Simulation summary

Task: estimate the hybrid DFT (HSE06) result for tetragonal Ru$_2$CrSi [P4/mmm].
Answer: calculated energy gap 0.00 eV

Q: What does hybrid DFT (HSE06) give for monoclinic La$_2$CuFeO$_6$ [C2/m]?
A: The calculated energy gap is 1.31 eV.

Task: estimate the GW (G0W0@r2SCAN) result for triclinic InGa$_7$O$_{12}$ [P-1].
Answer: calculated energy gap 4.60 eV

Task: estimate the hybrid DFT (HSE06) result for Ba2NpS4 [Pbam].
Answer: calculated energy gap 2.44 eV

Task: estimate the hybrid DFT (HSE06) result for tetragonal Na$_3$O(NO$_2$) [I4cm].
Answer: calculated energy gap 2.38 eV

Task: estimate the hybrid DFT (HSE06) result for monoclinic Mg$_2$V$_2$O$_7$ [C2/m].
Answer: calculated energy gap 3.99 eV

Task: estimate the DFT (r2SCAN) result for Au7Ga2 [P-62m].
Answer: calculated energy gap 0.00 eV

Q: What does hybrid DFT (HSE06) give for triclinic C$_{12}$H$_{11}$IN$_2$O [P-1]?
A: The calculated energy gap is 3.95 eV.

Q: What does hybrid DFT (HSE06) give for K2Ge3Br8 [C2/m]?
A: The calculated energy gap is 3.40 eV.

Task: estimate the hybrid DFT (HSE06) result for tetragonal Rb$_3$AuCl$_2$ [I4/mmm].
Answer: calculated energy gap 3.38 eV

Task: estimate the hybrid DFT (HSE06) result for hexagonal AgS [P6$_3$/mmc].
Answer: calculated energy gap 0.00 eV

Q: What does GW (G0W0@r2SCAN) give for cubic La$_3$YO$_6$ [Ia-3]?
A: The calculated energy gap is 5.05 eV.

Task: estimate the hybrid DFT (HSE06) result for rhombohedral H$_3$SI [R3m].
Answer: calculated energy gap 4.75 eV

Task: estimate the r2SCAN+rVV10 result for tetragonal Cd$_2$PCl [I-42d].
Answer: calculated energy gap 1.43 eV

Q: What does r2SCAN+rVV10 give for trigonal La$_3$As$_2$ [P-3m1]?
A: The calculated energy gap is 0.00 eV.

Task: estimate the hybrid DFT (HSE06) result for tetragonal Sc$_2$SnO$_2$ [I4/mmm].
Answer: calculated energy gap 0.00 eV

Task: estimate the DFT (r2SCAN) result for monoclinic BaPt$_2$Sb$_2$ [P2$_1$/m].
Answer: calculated energy gap 0.00 eV
When BaPt2Sb2 (CaBe2Ge2 type, P4/nmm) is measured, the band gap is 0 eV (a metal, no gap).

Task: estimate the hybrid DFT (HSE06) result for BaAgAsTe3 [No. 11].
Answer: calculated energy gap 0.62 eV

Task: estimate the hybrid DFT (HSE06) result for C8H20N10Ni [P21/c].
Answer: calculated energy gap 4.63 eV

Task: estimate the DFT (r2SCAN) result for orthorhombic CaCuRhO$_4$ [Imma].
Answer: calculated energy gap 0.00 eV

Q: What does DFT (r2SCAN) give for tetragonal CaMg$_{12}$ [I4/mmm]?
A: The calculated energy gap is 0.00 eV.

Q: What does hybrid DFT (HSE06) give for tetragonal Al$_2$SbTe$_4$ [P4/nnc]?
A: The calculated energy gap is 1.92 eV.

Task: estimate the GW (G0W0@r2SCAN) result for monoclinic SbAsO$_4$ [P2$_1$/m].
Answer: calculated energy gap 5.65 eV

Q: What does hybrid DFT (HSE06) give for monoclinic AgRh(SO$_4$)$_2$ [C2/m]?
A: The calculated energy gap is 3.08 eV.